Tl2PdHgCl6 (C2/m, #12) by GGA-PBEsol -> elastic Debye temperature 111.7 K
Ta2Mo (Cmcm, #63) by r²SCAN -> lattice constant a 3.231 Å, lattice constant b 13.66 Å, lattice constant c 4.651 Å, density 14.81 g/cm³, mean distance to the nearest neighbour 2.726 Å
ordered Ta0.75Nb0.25Al (Pm, #6) by MACE-MPA-0 (machine-learned potential) -> bulk modulus 169 GPa
SrRhSn (P4/nmm, #129) by rMS-RPBEl -> density of states within about 0.2 eV of the Fermi level 0.754 states/eV per atom
TiPtNiZn (I-4m2, #119), uniaxial ε_[100] = -2.25%, ε⊥ = 0 by WC -> mean Fermi velocity 1.547 10⁵ m/s
ScSbSe3 (P2_1/m, #11) by PET-OMAD-S+D3(BJ) (machine-learned potential) -> volume 24.1 Å³ per atom
Mn3Ga2Al (Cmmm, #65) by HSE (remark: doubtful; without LO-TO splitting) -> highest zone-center phonon 265 cm⁻¹
Hf2RhNi (P4/mmm, #123) by HSE -> volume 16.6 Å³ per atom
Bi2S2Se (R-3m, #166), uniaxial ε_[1-100] = +1.6%, ε⊥ = 0 by PET-OMat-S+D3(BJ) (machine-learned potential) -> lowest optical phonon at the zone centre (negative if imaginary) 40.37 cm⁻¹
Ba6Sr2CaZn3 (Cmm2, #35) by PET-OMAD-S (machine-learned potential) -> shear modulus (Hill average) 10.21 GPa, Young's modulus (Hill average) 24.28 GPa, highest zone-centre vibration of the computed cell 128.7 cm⁻¹, energy of mixing from Ba2SrZn and Ba2CaZn in the P4mm structure 1.720 meV/atom, Poisson's ratio (Hill average) 0.189, longitudinal speed of sound in a polycrystal 2.543 km/s
CoNi2Cu (R-3m, #166) by r²SCAN -> lattice constant a 2.470 Å, lattice constant c 24.49 Å, density 9.238 g/cm³, mean distance to the nearest neighbour 2.462 Å
ordered Hf0.5Ti0.5GeO4 (Cmm2, #35), same cell size and shape as HfSnGe2O8 by r²SCAN -> theoretical smallest direct gap 2.162 eV
LaY2Sn (P4/mmm) by DFT-LDA -> density of states within about 0.2 eV of the Fermi level 1.103 states/eV per atom
Pt5GaP (P4/mmm), -1.5% uniaxial strain along [110] by HSE -> lowest optical phonon at the zone centre (negative if imaginary) 60.05 cm⁻¹
Mg5ZnO6 (R32), +1% biaxial strain in the (0001) plane, other dimensions held by GGA-PBEsol -> energy relative to the unstrained cell 1.898 meV/atom, mean in-plane stress, positive in tension 2.987 GPa
Hf6NiPt (Pm-3, #200) by GGA-PBEsol -> density of states within about 0.2 eV of the Fermi level 1.134 states/eV per atom